DFT results

| compound | space group | theory | result |
|---|---|---|---|
| Hf<sub>3</sub>Ir<sub>2</sub>Si<sub>3</sub> | Cmcm | a learned potential, at 300 K with vibrations, on a structure that the potential relaxed and DFT didn't | mean atomic volume at T = 300 K from a machine-learned force field with lattice vibrations 16.22 Å³ per atom |
| Ag<sub>2</sub>PtBr<sub>6</sub> | P-31m | r2SCAN+rVV10 | effective mass of electrons 0.90 mₑ |
| La3B2N3 | P-1 | a learned potential, which relaxed it where DFT didn't | volume of the structure optimised with an ML potential alone 16.41 Å³ per atom; energy of formation from structural optimisation using only a machine-learning force field -1.046 eV per atom; MLIP hull distance at the MLIP-optimized geometry 230 meV atom⁻¹ |
| Zr2CdN | P63/mmc | DFT-r2SCAN | D<sub>calc</sub> 7.31 g/cc; formation energy with respect to competing phases -4 meV atom⁻¹; cohesive energy (E<sub>coh</sub>) 5.39 eV per atom; Fermi-level density of states 0.37 per eV per atom |